Simulation summary

hybrid DFT (HSE06) predicts that an orthorhombic ordered ZnGa1.5Al1.5(010) slab (space group Immm, #71) (9.9 Å film) (remark: doubtful) has a near-Fermi-level density of states (DOS, window half-width ≈ 0.2 eV) of 0.328 states/eV per atom.